Calculated properties

O as an interstitial at the interface of PtSi(001) on Si(001), 0.84×10¹⁴ per cm²
functional: DFT (r2SCAN)
remark: another sort of site lies lower; the Fermi level reaches a band edge; an idealized interface; this method failed its lab check
ΔφBn, doped minus clean interface: 0.02 eV

Al_Ge substitutional impurity at the NiGe(001)∥Ge(001) interface, 1.03×10¹⁴/cm²
functional: hybrid DFT (HSE06)
remark: the Fermi level reaches a band edge; a coarse k-mesh; this method puts another site lower; an idealized interface; the same calculation in r2SCAN failed its lab check
ΔφBn, doped minus clean interface: -0.01 eV

B_Si at the B-type NiSi2/Si(111) interface, 1.95×10¹⁴/cm²
functional: DFT (r2SCAN)
remark: the Fermi level reaches a band edge; a lone dopant may differ; an idealized interface; this method failed its lab check
ΔφBn, doped minus clean interface: 0.09 eV

Pt in place of Co at the interface of CoSi2(001) on Si0.5Ge0.5(001), 0.81×10¹⁴ per cm²
functional: DFT (r2SCAN)
remark: an idealized interface; this method failed its lab check
ΔφBn, doped minus clean interface: -0.06 eV

H interstitial at the NiSi(212)/Si(001) interface, 1.69×10¹⁴/cm²
functional: hybrid DFT (HSE06)
remark: a nearly equal site gives another shift; an idealized interface; the same calculation in r2SCAN failed its lab check
ΔφBn, doped minus clean interface: 0.05 eV

interfacial antimony impurity on silicon lattice sites, NiSi(100) on Si(111), 1.3×10¹⁴/cm²
functional: DFT (r2SCAN)
remark: an idealized interface; this method failed its lab check
ΔφBn, doped minus clean interface: 0.00 eV

As in place of Si at the interface of CoSi2(111) on Si(111), type B, 1.95×10¹⁴ per cm²
functional: hybrid DFT (HSE06)
remark: an idealized interface; the same calculation in r2SCAN failed its lab check
ΔφBn, doped minus clean interface: -0.31 eV

S_Si substitutional impurity at the NiSi(001)∥Si(001) interface, 1.12×10¹⁴/cm²
functional: DFT (r2SCAN)
remark: a nearly equal site gives another shift; an idealized interface; this method failed its lab check
ΔφBn, doped minus clean interface: -0.27 eV

Y in place of Ti at the interface of TiSi(001) on Si(111), 1.95×10¹⁴ per cm²
functional: hybrid DFT (HSE06)
remark: an idealized interface; the same calculation in r2SCAN failed its lab check
ΔφBn, doped minus clean interface: 0.10 eV

platinum contact on GaAs, Pt(001)/GaAs(001), with tellurium on the arsenic site at the interface, 1.56×10¹⁴/cm²
functional: hybrid DFT (HSE06)
remark: a coarse k-mesh; a lone dopant may differ; an idealized interface; the same calculation in r2SCAN failed its lab check on Si and Ge
ΔφBn, doped minus clean interface: 0.03 eV

P in place of Si at the interface of ZrSi2(010) on Si(001), 0.42×10¹⁴ per cm²
functional: DFT (r2SCAN)
remark: an idealized interface; this method failed its lab check
ΔφBn, doped minus clean interface: -0.01 eV

4H-SiC(0001) contacted by Ti(0001), with chlorine in an interstitial site at the interface, 3.05×10¹⁴/cm²
functional: hybrid DFT (HSE06)
remark: a lone dopant may differ; an idealized interface; the same calculation in r2SCAN failed its lab check on Si and Ge
ΔφBn, doped minus clean interface: 0.01 eV

Au(001)/GaAs(001) contact with Pt substituted for Au at the interface, 1.56×10¹⁴/cm²
functional: hybrid DFT (HSE06)
remark: a coarse k-mesh; an idealized interface; the same calculation in r2SCAN failed its lab check on Si and Ge
ΔφBn, doped minus clean interface: 0.05 eV

O as an interstitial at the interface of NiSi(100) on Si(111), 1.3×10¹⁴ per cm²
functional: DFT (r2SCAN)
remark: another sort of site lies lower; an idealized interface; this method failed its lab check
ΔφBn, doped minus clean interface: 0.02 eV

Pt(001) contact on GaN(0001) with Ga replaced by Be at the interface, 1.42×10¹⁴/cm²
functional: hybrid DFT (HSE06)
remark: a coarse k-mesh; a lone dopant may differ; an idealized interface; the same calculation in r2SCAN failed its lab check on Si and Ge
ΔφBn, doped minus clean interface: 0.07 eV

Bi_Si substitutional defect at the Si(111)/C49-TiSi2(131) interface, 1.3×10¹⁴/cm²
functional: hybrid DFT (HSE06)
remark: an idealized interface; the same calculation in r2SCAN failed its lab check
ΔφBn, doped minus clean interface: -0.20 eV